Computed values

CdTe (F$\bar{4}$3m), stretched along [100], otherwise unconstrained
functional: r2SCAN meta-GGA
distance between the Cd-Te neighbours that the load stretches most (at 0% tensile strain): 2.838 Å
distance between the Cd-Te neighbours that the load stretches most (at 1% tensile strain): 2.840 Å
distance between the Cd-Te neighbours that the load stretches most (at 2.5% tensile strain): 2.843 Å
distance between the Cd-Te neighbours that the load stretches most (at 5% tensile strain): 2.850 Å
distance between the Cd-Te neighbours that the load stretches most (at 7.5% tensile strain): 2.858 Å
distance between the Cd-Te neighbours that the load stretches most (at 10% tensile strain): 2.868 Å